First-principles data

## wurtzite GaN, interstitial Cr atom, with the pure elements as reservoirs
rev-vdW-DF2 with HSE06 band edges results
remark: a lower state may be missing; an unsure finite-size correction; not checked against measurements
formation energy with Fermi level in mid gap: 5.01 eV
most stable charge with Fermi level in mid gap: 3 e

## rhombohedral LiNbO₃ (#161), substitutional Ti on the Li site, with the pure elements as reservoirs
r2SCAN with HSE06 band edges results
remark: not checked against measurements
formation energy with Fermi level in mid gap: -4.70 eV
most stable charge with Fermi level in mid gap: 3 e